C4 Hf1 Mo1 Si2 in P3m1 was studied in DFT (LDA), where its density of states within about 0.4 eV of the Fermi level equals 0.284 states/eV per atom.